Computed values

rhombohedral CoPdGe$_2$Si$_2$ (No. 166) was studied in PET-OMat-S (machine-learned potential), where its lowest zone-center optical phonon frequency (negative if imaginary) equals 76.68 1/cm.
Within PBEsol, trigonal RbCs$_5$P$_2$ (No. 156) is found to have a lowest zone-center optical phonon frequency (negative if imaginary) of 23.57 1/cm.